First-principles data

With transition-state theory on optB88-vdW//r2SCAN+rVV10 (no better than guessing on published processes), we obtain for the initial uptake of bis(acetylacetonato)dioxomolybdenum with no inhibitor on bare cubic TaN(100), distorted versus amorphous Si3N4 with 4.3 NH2 and 4.3 NH per nm² (at 10 Pa precursor) (remark: r2SCAN+rVV10 missed its lab check on sticking probabilities; first steps on ideal surfaces, not a film's selectivity; one patch of a glass that a learned potential made; the slab has a lower form; this approach missed its lab check on selectivity; uptake on Si3N4 may be too low; uptake on TaN(100) may be too high) a log₁₀ of the uptake-rate ratio of TaN(100) to Si3N4 at 150 °C of 0.1, a log₁₀ of the uptake-rate ratio of TaN(100) to Si3N4 at 250 °C of 0.8 and a log₁₀ of the uptake-rate ratio of TaN(100) to Si3N4 at 350 °C of 1.7.